First-principles data

hexagonal indium manganese iron oxide (In2MnFeO6) (space group No. 187) | PET-OMat-S (machine-learned potential) | minimum optical phonon frequency ω_min at the Γ point (imaginary modes negative) 79.57 cm-1
hcp Co (space group No. 194) | GGA-PBE | minimum optical phonon frequency ω_min at the Γ point (imaginary modes negative) 147.3 cm-1
orthorhombic BiSbS2I2 (space group No. 31) | LDA | minimum optical phonon frequency ω_min at the Γ point (imaginary modes negative) 32.65 cm-1
rhombohedral mercury chloride (HgCl2) (space group No. 166) | vdW-DF-C09 | minimum optical phonon frequency ω_min at the Γ point (imaginary modes negative) 104.7 cm-1
cubic BAs (space group F-43m), -2.4% biaxial strain in the (001) plane | LAK | minimum optical phonon frequency ω_min at the Γ point (imaginary modes negative) 726.6 cm-1
trigonal SiGe (space group No. 156), (0001) biaxial strain, ε = +0.75% | Tersoff (force field) | minimum optical phonon frequency ω_min at the Γ point (imaginary modes negative) 99.33 cm-1
CdZn4S5 (space group R3m) | PET-OMat-S (machine-learned potential) | minimum optical phonon frequency ω_min at the Γ point (imaginary modes negative) 39.85 cm-1
orthorhombic AlIn2P2As (space group No. 44), -2% uniaxial deformation along [010] | GGA-PBEsol | minimum optical phonon frequency ω_min at the Γ point (imaginary modes negative) 66.36 cm-1